Simulation summary

a search for surface states (r2SCAN) gives GeO₅S in C2/c, no. 15 a computed portion of the bandgap spanned by surface states of 0.53 eV, a computed band gap narrowing due to occupied surface states of 0.53 eV and a computed energy depth to which empty surface states extend into the bandgap of 0.01 eV.
a search for surface states (r2SCAN+rVV10) predicts that BeCdTe₂ in Pna2₁, no. 33 (remark: may differ on a face or cut of like energy) has a computed portion of the bandgap spanned by surface states of 0.00 eV, a computed band gap narrowing due to occupied surface states of 0.00 eV and a computed energy depth to which empty surface states extend into the bandgap of 0.00 eV.
a search for surface states (r2SCAN) predicts that Al₈BeZn₃O₁₆ in P4̄m2, no. 115 (remark: may differ on a face or cut of like energy) has a computed portion of the bandgap spanned by surface states of 0.83 eV, a computed band gap narrowing due to occupied surface states of 0.47 eV and a computed energy depth to which empty surface states extend into the bandgap of 0.35 eV.
a search for surface states (r2SCAN+rVV10) predicts that rock-salt magnesium selenide has a computed portion of the bandgap spanned by surface states of 0.03 eV, a computed band gap narrowing due to occupied surface states of 0.00 eV and a computed energy depth to which empty surface states extend into the bandgap of 0.03 eV.
a search for surface states (r2SCAN) gives Zn2GaPN4 in Pc a computed portion of the bandgap spanned by surface states of 0.69 eV, a computed band gap narrowing due to occupied surface states of 0.37 eV and a computed energy depth to which empty surface states extend into the bandgap of 0.32 eV.
a search for surface states (r2SCAN+rVV10) predicts that CH₃NH₃TlGe₂Cl₆ in P1, no. 1 has a computed portion of the bandgap spanned by surface states of 0.02 eV, a computed band gap narrowing due to occupied surface states of 0.00 eV and a computed energy depth to which empty surface states extend into the bandgap of 0.02 eV.
a search for surface states (r2SCAN) predicts that Zn2Be2Se3S in Pmn21 (remark: may differ on a face or cut of like energy) has a computed portion of the bandgap spanned by surface states of 0.00 eV, a computed band gap narrowing due to occupied surface states of 0.00 eV and a computed energy depth to which empty surface states extend into the bandgap of 0.00 eV.
a search for surface states (r2SCAN+rVV10) gives Al₃AsS₃ in Pmn2₁, no. 31 a computed portion of the bandgap spanned by surface states of 0.01 eV, a computed band gap narrowing due to occupied surface states of 0.00 eV and a computed energy depth to which empty surface states extend into the bandgap of 0.01 eV.
a search for surface states (r2SCAN+rVV10) predicts that AlMg₂AgTe₄ in I4̄2m, no. 121 (face: (1 0 2)) has a computed portion of the bandgap spanned by surface states of 0.36 eV, a computed band gap narrowing due to occupied surface states of 0.17 eV and a computed energy depth to which empty surface states extend into the bandgap of 0.19 eV.
a search for surface states (r2SCAN) predicts that Be₃MgTeSe₃ in Pmn2₁, no. 31 (remark: may differ on a face or cut of like energy) has a computed portion of the bandgap spanned by surface states of 0.02 eV, a computed band gap narrowing due to occupied surface states of 0.00 eV and a computed energy depth to which empty surface states extend into the bandgap of 0.02 eV.
a search for surface states (r2SCAN) predicts that Zn₂CdMg₂S₅ in Pmm2, no. 25 (face: (1 0 0)) has a computed portion of the bandgap spanned by surface states of 0.00 eV, a computed band gap narrowing due to occupied surface states of 0.00 eV and a computed energy depth to which empty surface states extend into the bandgap of 0.00 eV.
a search for surface states (r2SCAN) predicts that AlGa₃N₄ in Cmc2₁, no. 36 (remark: may differ on a face or cut of like energy) has a computed portion of the bandgap spanned by surface states of 0.52 eV, a computed band gap narrowing due to occupied surface states of 0.19 eV and a computed energy depth to which empty surface states extend into the bandgap of 0.34 eV.